{"compound": "rhombohedral BaCaMg17 intermetallic", "space_group": "No. 160", "method": "r2SCAN", "phonon energy below which half of the resistivity at 77 K lies [meV]": 15}
{"compound": "CaRhSn2", "space_group": "Cmcm", "method": "PBEsol + spin-orbit coupling", "phonon energy below which half of the resistivity at 77 K lies [meV]": 12}
{"compound": "Ta3B4", "space_group": "Immm", "method": "PBEsol + spin-orbit coupling", "phonon energy below which half of the resistivity at 77 K lies [meV]": 20}
{"compound": "rhombohedral Ni3C", "method": "r2SCAN", "phonon energy below which half of the resistivity at 77 K lies [meV]": 16}
{"compound": "monoclinic Ca2Pd2In intermetallic", "space_group": "No. 15", "method": "r2SCAN", "phonon energy below which half of the resistivity at 77 K lies [meV]": 9.8}
{"compound": "Mg2PtAg", "space_group": "Fm-3m", "method": "PBEsol + spin-orbit coupling", "phonon energy below which half of the resistivity at 77 K lies [meV]": 8.3}
{"compound": "B33 NiHf", "space_group": "No. 63", "method": "r2SCAN", "phonon energy below which half of the resistivity at 77 K lies [meV]": 10}
{"compound": "tetragonal ErZn12 intermetallic", "space_group": "No. 139", "method": "r2SCAN", "phonon energy below which half of the resistivity at 77 K lies [meV]": 10}